compound; functional; dTS(ad–Al), shortest, lowest-barrier hop [Å]; height h at the TS of the most favorable hop, above the top atom of the clean surface [Å]; magnitude of the adatom's Hirshfeld spin moment at the transition state of the lowest-barrier hop [μB]
Ni adatom on Al(100); r²SCAN+rVV10; 2.28; -0.43; 0.00